Task: estimate the r2SCAN+rVV10 result for amorphous Hf76Ti19Al5 oxide (remark: a learned potential made the glass).
Answer: density 8.291 g/cm³, Young's modulus 148 GPa, mean coordination of the cations 6.18, mean bond length 2.066 Å and formation energy -3.63 eV/atom

Q: What does r2SCAN+rVV10 give for a-Sb-S-Se (37 at.% S and 23 at.% Se, balance Sb) (remark: a learned potential made the glass)?
A: The density is 4.501 g/cm³, the Young's modulus is 18.5 GPa, the mean coordination is 2.48, the mean bond length is 2.552 Å and the formation energy is -0.210 eV/atom.

Task: estimate the r2SCAN+rVV10 result for amorphous zinc indium tin aluminum oxide (Zn₀.₃₉In₀.₂₁Sn₀.₂₁Al₀.₁₉O₁.₄₁) (remark: a learned potential made the glass).
Answer: density 5.710 g/cm³, Young's modulus 114 GPa, mean coordination of the cations 4.97, mean bond length 2.018 Å and formation energy -1.98 eV/atom

Task: estimate the r2SCAN+rVV10 result for amorphous Ge84Al16 oxide (remark: a learned potential made the glass).
Answer: density 3.645 g/cm³, Young's modulus 52.6 GPa, mean coordination of the cations 4.13, mean bond length 1.756 Å and formation energy -1.90 eV/atom

Q: What does r2SCAN+rVV10 give for a-Si₃₁.₉Sr₁₀.₁O₂₆.₁N₃₁.₉ (remark: a learned potential made the glass)?
A: The density is 3.238 g/cm³, the Young's modulus is 113 GPa, the mean coordination of the cations is 4.66, the mean bond length is 2.055 Å and the formation energy is -2.00 eV/atom.

Task: estimate the r2SCAN+rVV10 result for a-Si₂₅.₅Ba₁₇O₃₆.₈N₂₀.₇ (remark: a learned potential made the glass).
Answer: density 4.143 g/cm³, Young's modulus 72.6 GPa, mean coordination of the cations 5.30, mean bond length 2.311 Å and formation energy -2.43 eV/atom

Task: estimate the r2SCAN+rVV10 result for a-Si₃₁B₄.₃Al₃.₅O₃₆.₁N₂₅.₁ (remark: a learned potential made the glass).
Answer: density 2.607 g/cm³, Young's modulus 130 GPa, mean coordination of the cations 3.86, mean bond length 1.669 Å and formation energy -2.05 eV/atom

Q: What does r2SCAN+rVV10 give for amorphous As5Te78S11Se6 (remark: a learned potential made the glass)?
A: The density is 5.359 g/cm³, the Young's modulus is 17.8 GPa, the mean coordination is 2.30, the mean bond length is 2.731 Å and the formation energy is 0.110 eV/atom.

Task: estimate the r2SCAN+rVV10 result for amorphous La72Hf28 oxide (remark: a learned potential made the glass).
Answer: density 6.996 g/cm³, Young's modulus 86.5 GPa, mean coordination of the cations 6.37, mean bond length 2.370 Å and formation energy -3.72 eV/atom

Task: estimate the r2SCAN+rVV10 result for a-S-Se-Ge-As (29 at.% Se, 16 at.% Ge and 15 at.% As, balance S) (remark: a learned potential made the glass).
Answer: density 3.359 g/cm³, Young's modulus 12.3 GPa, mean coordination 2.47, mean bond length 2.299 Å and formation energy -0.142 eV/atom

Task: estimate the r2SCAN+rVV10 result for a-B₁₉Si₁₀.₈La₈.₉O₅₇N₄.₃ (remark: a learned potential made the glass).
Answer: density 3.491 g/cm³, Young's modulus 65.0 GPa, mean coordination of the cations 4.36, mean bond length 1.914 Å and formation energy -2.85 eV/atom

Q: What does DFT (r2SCAN) give for amorphous W56N39Si5 (remark: a learned potential made the glass)?
A: The density is 13.94 g/cm³ and the formation energy is -0.00949 eV/atom.

Q: What does r2SCAN+rVV10 give for amorphous Sb12Te35S31Se22 (remark: a learned potential made the glass)?
A: The density is 4.630 g/cm³, the Young's modulus is 16.3 GPa, the mean bond length is 2.550 Å and the formation energy is 0.0350 eV/atom.

Task: estimate the r2SCAN+rVV10 result for amorphous tantalum hafnium titanium oxide (Ta₀.₆₂Hf₀.₂Ti₀.₁₈O₂.₃₁) (remark: a learned potential made the glass).
Answer: density 7.437 g/cm³, Young's modulus 101 GPa, mean coordination of the cations 5.84, mean bond length 1.995 Å and formation energy -3.19 eV/atom

Task: estimate the r2SCAN+rVV10 result for amorphous B62Al33Si5 oxide (remark: a learned potential made the glass).
Answer: density 2.228 g/cm³, Young's modulus 51.0 GPa, mean coordination of the cations 3.53, mean bond length 1.557 Å and formation energy -2.74 eV/atom

Task: estimate the DFT (r2SCAN) result for amorphous Ti50Si33B17 (remark: a learned potential made the glass).
Answer: density 4.204 g/cm³, mean bond length 2.670 Å and formation energy -0.496 eV/atom

Task: estimate the r2SCAN+rVV10 result for amorphous Hf38Al33Ta29 oxide (remark: a learned potential made the glass).
Answer: density 7.398 g/cm³, Young's modulus 130 GPa, mean coordination of the cations 5.66, mean bond length 1.994 Å and formation energy -3.34 eV/atom

Q: What does DFT (r2SCAN) give for Co-Zr-Ta-Cr metallic glass (20 at.% Zr, 11 at.% Ta and 9 at.% Cr, balance Co) (remark: a learned potential made the glass)?
A: The density is 9.253 g/cm³, the mean coordination is 12.4, the mean bond length is 2.712 Å and the formation energy is 0.0246 eV/atom.

Task: estimate the a learned potential result for amorphous lanthanum aluminum silicon oxide (La₀.₆₅Al₀.₂₂Si₀.₁₃O₁.₅₆₅).
Answer: density 5.193 g/cm³, number density 64.21 atoms/nm³ and mean coordination of the cations 5.885

Q: What does r2SCAN+rVV10 give for a-Se-Te-Sb (23 at.% Te and 21 at.% Sb, balance Se) (remark: a learned potential made the glass)?
A: The density is 5.209 g/cm³, the Young's modulus is 18.6 GPa, the mean bond length is 2.631 Å and the formation energy is -0.0444 eV/atom.

Q: What does r2SCAN+rVV10 give for amorphous silicon aluminum boron oxide (Si₀.₇₁Al₀.₁₈B₀.₁₁O₁.₈₅₅) (remark: a learned potential made the glass)?
A: The density is 2.362 g/cm³, the Young's modulus is 75.5 GPa, the mean coordination of the cations is 3.93, the mean bond length is 1.622 Å and the formation energy is -2.94 eV/atom.

Q: What does r2SCAN+rVV10 give for a-Te-Se-Ge (35 at.% Se and 20 at.% Ge, balance Te) (remark: a learned potential made the glass)?
A: The density is 4.938 g/cm³, the Young's modulus is 17.6 GPa, the mean coordination is 2.47, the mean bond length is 2.555 Å and the formation energy is -0.0429 eV/atom.

Q: What does r2SCAN+rVV10 give for amorphous Ta64La31Hf5 oxide (remark: a learned potential made the glass)?
A: The density is 7.509 g/cm³, the Young's modulus is 87.8 GPa, the mean coordination of the cations is 6.38, the mean bond length is 2.185 Å and the formation energy is -3.33 eV/atom.

Q: What does r2SCAN+rVV10 give for amorphous indium gallium zinc tungsten oxide (In₀.₃₃Ga₀.₂₉Zn₀.₂₁W₀.₁₇O₁.₆₅) (remark: a learned potential made the glass)?
A: The density is 6.218 g/cm³, the Young's modulus is 83.2 GPa, the mean coordination of the cations is 4.96, the mean bond length is 1.993 Å and the formation energy is -1.92 eV/atom.

Task: estimate the r2SCAN+rVV10 result for amorphous silicon titanium boron phosphorus oxide (Si₀.₇₂Ti₀.₁₂B₀.₀₈P₀.₀₈O₂) (remark: a learned potential made the glass).
Answer: density 2.331 g/cm³, Young's modulus 57.8 GPa, mean coordination of the cations 3.99, mean bond length 1.628 Å and formation energy -2.89 eV/atom

Q: What does r2SCAN+rVV10 give for amorphous indium germanium oxide (In₀.₇₃Ge₀.₂₇O₁.₆₃₅) (remark: a learned potential made the glass)?
A: The density is 6.233 g/cm³, the Young's modulus is 107 GPa, the mean coordination of the cations is 5.36, the mean bond length is 2.079 Å and the formation energy is -1.79 eV/atom.

Task: estimate the r2SCAN+rVV10 result for amorphous Hf38Zr29La21Mg12 oxynitride with 40% N (remark: a learned potential made the glass).
Answer: density 7.084 g/cm³, Young's modulus 123 GPa, mean coordination of the cations 5.71, mean bond length 2.215 Å and formation energy -2.78 eV/atom

Q: What does r2SCAN+rVV10 give for amorphous zirconium tantalum barium oxide (Zr₀.₅₉Ta₀.₃₄Ba₀.₀₇O₂.₁) (remark: a learned potential made the glass)?
A: The density is 6.380 g/cm³, the Young's modulus is 114 GPa, the mean coordination of the cations is 6.37, the mean bond length is 2.143 Å and the formation energy is -3.42 eV/atom.

Q: What does r2SCAN+rVV10 give for a-Se-As-In (34 at.% As and 6 at.% In, balance Se) (remark: a learned potential made the glass)?
A: The density is 4.562 g/cm³, the Young's modulus is 16.6 GPa, the mean coordination is 2.61, the mean bond length is 2.487 Å and the formation energy is -0.106 eV/atom.

Task: estimate the a learned potential result for amorphous Si68Al32 oxide.
Answer: density 2.340 g/cm³, number density 70.01 atoms/nm³ and mean coordination of the cations 4.045

Q: What does r2SCAN+rVV10 give for amorphous silicon lanthanum magnesium potassium oxide (Si₀.₇₅La₀.₁₁Mg₀.₀₈K₀.₀₆O₁.₇₇₅) (remark: a learned potential made the glass)?
A: The density is 2.905 g/cm³, the Young's modulus is 70.2 GPa, the mean coordination of the cations is 4.56, the mean bond length is 1.932 Å and the formation energy is -3.05 eV/atom.

Task: estimate the r2SCAN+rVV10 result for amorphous Al67Ti33 oxide (remark: a learned potential made the glass).
Answer: density 3.448 g/cm³, Young's modulus 141 GPa, mean coordination of the cations 4.91, mean bond length 1.857 Å and formation energy -3.25 eV/atom